formula & system & method & remark & result \\
\hline
α-cristobalite SiO2(101) slab with single (Q3) silanols at a coverage of 4.9 nm⁻² & surface O atom (bonded to Si, and to Mo of the adsorbate; 0.3 Å below the adsorbate-free surface's top heavy atom) beside the adsorbed product of the step O-MoCl3(OH)* + H2O → O-MoCl2(OH)2* + HCl (earlier: MoCl5 binds at O-H and loses Cl as HCl, then H2O replaces the grafted group's Cl with OH, releasing HCl), coverage = 0.61/nm2 & HSE06 ΔSCF on r²SCAN+rVV10 geometries & its lab check passed, but had no case like this; the product may have lower forms & O 1s XPS peak position on a binding-energy scale zeroed at the adsorbate-free surface's vacuum level and calibrated with one measured line 538.28 eV; O 1s core-level shift with respect to the substrate line 0.33 eV \\
hydroxylated monoclinic HfO2(-111), with 2.3 terminal OH and 2.3 bridging OH per nm² & O atom (in C9H21O3Ti; bonded to C and Ti, and to Hf of the surface; one of 2 alike) of the adsorbed product of the step O-H* + Ti(OiPr)4 → O-Ti(OiPr)3* + iPrOH, coverage 0.76 per nm² & HSE06 ΔSCF on r²SCAN+rVV10 geometries & its lab check passed, but had no case like this; the product may have lower forms & O 1s XPS peak position on a binding-energy scale zeroed at the adsorbate-free surface's vacuum level and calibrated with one measured line 536.48 eV; O 1s core-level shift with respect to the substrate line 1.29 eV \\
amorphous Al2O3 surface at a coverage of 7.2 OH per nm² & surface O atom (bonded to 3 Al; accepting an H bond from O; 2.9 Å below the adsorbate-free surface's top heavy atom) beside reacted CF3COOH (split into C2F3O2 (on Al) and H (on O)), coverage = 0.90/nm2 & r²SCAN ΔSCF on r²SCAN+rVV10 geometries & its lab check passed, but had no case like this; one small patch, and a learned potential made the glass; the surface is metastable, as it has a lower form; other products may be lower & O 1s XPS peak position on a binding-energy scale zeroed at the adsorbate-free surface's vacuum level and calibrated with one measured line 536.27 eV; O 1s core-level shift with respect to the substrate line 0.24 eV; O 1s initial-state shift vs. the substrate line 0.15 eV; ΔBE_final(O 1s) vs. substrate peak 0.09 eV \\
OH/4H-SiC(0001) (1 OH on every top-layer Si) & surface O atom (bonded to C and Si; 1.1 Å below the adsorbate-free surface's top heavy atom) beside reacted F2 (split into F (on Si) and HF (with H from the slab, with no bond to the surface)), coverage = 1.02/nm2 & r²SCAN ΔSCF on r²SCAN+rVV10 geometries & an idealized termination; other products may be lower & O 1s XPS peak position on a binding-energy scale zeroed at the adsorbate-free surface's vacuum level and calibrated with one measured line 536.57 eV \\
hydroxylated anatase TiO2(001) slab with 4.7 terminally bound OH per nm² of surface & surface O atom (bonded to Ti; accepting an H bond from N, accepting an H bond from O; 0.2 Å below the adsorbate-free surface's top heavy atom) beside reacted SiMe2(NMe2)2 (turned into C6H19N2Si (with H from the slab, with no bond to the surface)), coverage = 0.78/nm2 & r²SCAN ΔSCF on r²SCAN+rVV10 geometries & its lab check passed, but had no case like this; the real surface's full reconstruction is left out; other products may be lower & O 1s XPS peak position on a binding-energy scale zeroed at the adsorbate-free surface's vacuum level and calibrated with one measured line 535.24 eV; O 1s core-level shift with respect to the substrate line -0.41 eV; O 1s initial-state shift vs. the substrate line -0.73 eV; ΔBE_final(O 1s) vs. substrate peak 0.32 eV \\
bare a-InGaZnO4 & surface O atom (bonded to Ga, and to C of the adsorbate; 0.4 Å above the adsorbate-free surface's top heavy atom) beside intact adsorbed W(CO)6, coverage = 0.86/nm2 & PBEsol ΔSCF on r²SCAN+rVV10 geometries & its lab check passed, but had no case like this; one small patch, and a learned potential made the glass; a bond of the surface opens & O 1s XPS peak position on a binding-energy scale zeroed at the adsorbate-free surface's vacuum level and calibrated with one measured line 537.76 eV; O 1s core-level shift with respect to the substrate line 1.68 eV \\
(2×1)-reconstructed Si(100) surface with one Si–OH and one Si–H per dimer, all Si–OH on the same side of the row & surface O atom (bonded to H and Si, and to Al of the adsorbate; donating an H bond to O; level with the adsorbate-free surface's top heavy atom) beside intact adsorbed AlMe2(OiPr), coverage = 0.85/nm2 & HSE06 ΔSCF on r²SCAN+rVV10 geometries & its lab check passed, but had no case like this & O 1s XPS peak position on a binding-energy scale zeroed at the adsorbate-free surface's vacuum level and calibrated with one measured line 537.51 eV \\
orthorhombic Hf0.5Zr0.5O2 between W(001) electrodes & O atom (bonded to 1 W at 1.96 Å and 2 Zr at 2.07 to 2.14 Å; 1.9 Å into the orthorhombic Hf0.5Zr0.5O2 from the electrode's outer plane that the polarization points away from) in a stack & LAK ΔSCF on r²SCAN geometries & atoms' shifts narrowly missed their lab check; one small model of the interface; the oxide's binding energies are probably too high & binding energy of the oxygen 1s core level from the Fermi energy, calibrated using one experimental line 530.60 eV \\